Simulation summary

According to r2SCAN+rVV10, MnRb2Te2 (space group Ibam) has an absolute value of eQV_zz/h at the manganese nucleus of 7.50 MHz, a highest pure quadrupole resonance frequency of manganese of 2.11 MHz, a principal component of the electric field gradient at the tellurium site of -10.2 ×10²¹ V/m² and an EFG asymmetry parameter η at the Te site of 0.27.
According to r2SCAN, NbCeN3 (space group P21/m) has an average atomic basin volume of cerium from Bader analysis of 17.5 Å3, an average atomic basin volume of niobium from Bader analysis of 11.6 Å3 and an average atomic basin volume of nitrogen from Bader analysis of 16.2 Å3.
At the HSE06 level, SrCo2(PO4)2·2H2O (space group C2/m) shows a calculated min. direct gap of 4.62 eV.
At the r2SCAN level, NaRa3PdO6 (space group R-3c) shows a N(E_F) with SOC of 0.55 per eV per atom.
According to r2SCAN, Bi2CuHf6 (space group P-62m) has a free-carrier plasma frequency of 2.96 eV, an RMS Fermi velocity of 3.41 ×10⁵ m/s, a ρλ of 19.6 ×10⁻¹⁶ Ω m², an ω_p,min of 1.65 eV, a maximum Drude plasma frequency of 4.56 eV and a product of resistivity and electron mean free path along the most favourable axis of 8.44 ×10⁻¹⁶ Ω m².
According to r2SCAN, Sn2Zn9Y3 (space group Immm) has a formation energy per atom of -0.4 eV atom⁻¹.
At the r2SCAN level, RhCoSb2 (space group Pnnm) shows an average volume per atom of 18 Å³ per atom.
At the r2SCAN+U level, Na3CrBO7P (space group P21/m) shows a principal component of the electric field gradient at the chromium site of 2.54 ×10²¹ V/m², an EFG asymmetry parameter η at the Cr site of 0.50, an absolute value of eQV_zz/h at the chromium nucleus of 9.23 MHz, a highest pure quadrupole resonance frequency of chromium of 4.80 MHz, a principal component of the electric field gradient at the boron site of 2.57 ×10²¹ V/m² and an EFG asymmetry parameter η at the B site of 0.36.
According to r2SCAN, Sn2AuAgBa (space group I-4m2) has a 5p-projected electron count per Ba site in the occupied bands of 6.0, a barycentre of the filled part of the Ba 5p band referenced to the Fermi energy of -13.70 eV, a 4d-projected electron count per Ag site in the occupied bands of 9.8, a barycentre of the filled part of the Ag 4d band referenced to the Fermi energy of -5.02 eV, a 5d-projected electron count per Au site in the occupied bands of 9.7 and a barycentre of the filled part of the Au 5d band referenced to the Fermi energy of -4.65 eV.
According to r2SCAN, YCuGa2Al (space group I-4m2) has a principal component of the electric field gradient at the gallium site of -0.82 ×10²¹ V/m², an EFG asymmetry parameter η at the Ga site of 0.39, an absolute value of eQV_zz/h at the gallium nucleus of 3.38 MHz, a highest pure quadrupole resonance frequency of gallium of 1.73 MHz, a principal component of the electric field gradient at the aluminum site of -1.08 ×10²¹ V/m² and an EFG asymmetry parameter η at the Al site of 0.00.
According to r2SCAN, SnAuMn (space group F-43m) has a manganese 3d density of states at the Fermi energy per eV per manganese atom of 0.20, a gold 5d density of states at the Fermi energy per eV per gold atom of 0.052, a tin 5s density of states at the Fermi energy per eV per tin atom of 0.042 and a tin 5p density of states at the Fermi energy per eV per tin atom of 0.37.
According to r2SCAN, Ga2CoZr (space group I4mm) has an average volume per atom of 15 Å³ per atom.
According to r2SCAN, SnPt4Sb3 (space group Pmm2) has a σ_abs/V for a small spherical nanoparticle in water at λ = 400–700 nm of 20 μm²/μm³ and a σ_abs/V for a small spherical nanoparticle in water at λ = 700–1350 nm of 4.0 μm²/μm³.
According to r2SCAN, Pt9Cr2Ti (space group P4/mmm) (remark: metallic, and in good metals electrons carry most of the heat) has a K/G of 2.47, a speed of sound (longitudinal) of 4.60 km s⁻¹, a transverse speed of sound of 2.36 km s⁻¹, an average speed of sound of 2.64 km s⁻¹, a Debye characteristic temperature of 320 K and a minimum lattice thermal conductivity κ_min of 0.86 W/(m K).
According to r2SCAN+U, Fe2LuO4 (space group C2/m) has a stiffness coefficient c44 of 76.8 GPa, a stiffness coefficient c55 of 73.2 GPa, a stiffness coefficient c66 of 58.1 GPa, a stiffness coefficient c15 of 10.2 GPa, a stiffness coefficient c25 of -4.2 GPa and a stiffness coefficient c35 of -5.9 GPa.
At the r2SCAN level, Co2GaGe2 (space group P-3m1) shows a 4s-projected electron count per Ge site in the occupied bands of 1.3, a barycentre of the filled part of the Ge 4s band referenced to the Fermi energy of -9.35 eV, a 4p-projected electron count per Ge site in the occupied bands of 2.7 and a barycentre of the filled part of the Ge 4p band referenced to the Fermi energy of -4.58 eV.
According to r2SCAN, RuW3Ta6 (space group P21/m) has a free-carrier plasma frequency of 4.75 eV, an RMS Fermi velocity of 5.30 ×10⁵ m/s, a ρλ of 12.6 ×10⁻¹⁶ Ω m², an ω_p,min of 4.63 eV, a maximum Drude plasma frequency of 4.98 eV and a product of resistivity and electron mean free path along the most favourable axis of 11.5 ×10⁻¹⁶ Ω m².
According to r2SCAN, IrCoWV (space group Pmmm) has a formation energy per atom of -0.2 eV atom⁻¹.
According to r2SCAN, PdS2O7 (space group P21/c) has an average volume per atom of 13 Å³ per atom.
At the r2SCAN level, AlCuZr4 (space group P4/mcc) shows a principal component of the electric field gradient at the zirconium site of -6.25 ×10²¹ V/m², an EFG asymmetry parameter η at the Zr site of 0.32, an absolute value of eQV_zz/h at the zirconium nucleus of 26.6 MHz, a highest pure quadrupole resonance frequency of zirconium of 7.83 MHz, a principal component of the electric field gradient at the copper site of 1.56 ×10²¹ V/m² and an EFG asymmetry parameter η at the Cu site of 0.00.
According to r2SCAN, Ag7NaCl12 (space group Im-3) has an average volume per atom of 23 Å³ per atom.
According to r2SCAN+rVV10, Ag3IrBr7 (space group Cm) has a formation energy per atom of -0.3 eV atom⁻¹.
At the r2SCAN+rVV10 level, W2VSe4S2 (space group P3m1) shows a principal component of the electric field gradient at the vanadium site of -6.81 ×10²¹ V/m², an EFG asymmetry parameter η at the V site of 0.00, an absolute value of eQV_zz/h at the vanadium nucleus of 8.56 MHz and a highest pure quadrupole resonance frequency of vanadium of 1.83 MHz.
At the r2SCAN+U level, Mn2NiTl3Cl9 (space group P-3m1) shows an electron band mass of 2.00 m_e.
At the r2SCAN+U level, Mg2TiO5B (space group Pbam) shows a minimum boron–oxygen bond distance d_min of 1.38 angstrom, a minimum magnesium–oxygen bond distance d_min of 1.98 angstrom and a minimum titanium–oxygen bond distance d_min of 1.98 angstrom.
According to r2SCAN+rVV10, C12H6F4 (space group P-1) has a hole effective mass at 4° from the a axis of 2.2 m_e and a hole effective mass at 22° from the normal to the ac plane of 22 m_e.
At the r2SCAN level, AgCuSc2 (space group P4/mmm) shows an average volume per atom of 18 Å³ per atom.
At the r2SCAN level, Ba3ZnRu2O9 (space group P-3m1) shows a G of 73.0 GPa, an E-modulus of 189 GPa, a Poisson ratio of 0.29, a theoretical density of 6.97 g/cm³, a bulk modulus under hydrostatic loading of 150 GPa and a universal anisotropy index A^U of 0.48.
According to r2SCAN, AlB2-type YbSi2 has an average net Bader charge per Yb atom of 1.35 e and an average net Bader charge per Si atom of -0.68 e.
According to r2SCAN, Co2N (space group Pbcn) has a principal component of the electric field gradient at the cobalt site of 4.48 ×10²¹ V/m², an EFG asymmetry parameter η at the Co site of 0.66, an absolute value of eQV_zz/h at the cobalt nucleus of 45.5 MHz, a highest pure quadrupole resonance frequency of cobalt of 9.30 MHz, a principal component of the electric field gradient at the nitrogen site of -0.58 ×10²¹ V/m² and an EFG asymmetry parameter η at the N site of 0.49.
At the r2SCAN level, AgPtPdB (space group R3m) shows a 2p-projected electron count per B site in the occupied bands of 2.4 and a barycentre of the filled part of the B 2p band referenced to the Fermi energy of -5.45 eV.
At the r2SCAN level, HfZrMnIr (space group F-43m) shows a bare intraband plasma frequency ħω_p of 3.01 eV, a first (lowest) plasmon energy of 10.97 eV, an α_s (opaque sample) of 46 %, a visible transmittance T_vis at a film thickness of 10 nm of 16 % and an average interband contribution to Im(ε) in the 800–2500 nm range of 27.